1. Hf-Ni-Cu-Ga compound Hf<sub>2</sub>NiCu<sub>3</sub>Ga<sub>2</sub> [P3m1], (11-20) slab, t<sub>film</sub> = 6.2 Å: r²SCAN ⟨d<sub>NN</sub>⟩ 2.504 angstrom, film thickness t from the outermost nuclear positions 4.549 angstrom, closest atom–atom distance 2.391 angstrom